First-principles data

CdB2PbO6 (R-3) by HSE06 => volume per atom 11.3 A^3/atom